Calculated properties

RbH2PO4 [P21/m] was studied in r2SCAN+D4, where its ΔH_f equals -2.0 eV atom⁻¹. In the lab, RbH2PO4 (I-42d) shows a formation enthalpy of -1562.9 kJ/mol (298 K). Within r2SCAN+D3(BJ), ordered MoS0.5Se1.5 [P-6m2] is found to have a cell parameter a of 3.267 Å and a c-axis lattice parameter of 25.68 Å. Within GGA-PBEsol, AlNi [P4/mmm] (remark: doubtful: the cell and its end members may not have kept one structure) is found to have an enthalpy of mixing ΔH_mix with respect to pure Fm-3m nickel and Fm-3m aluminum of -653.7 meV atom⁻¹. Ba2Sr2HfZr3O12 [P4mm] was studied in GGA-PBEsol (remark: doubtful), where its direction-averaged hole mass m_h (harmonic mean) equals 1.196 mₑ.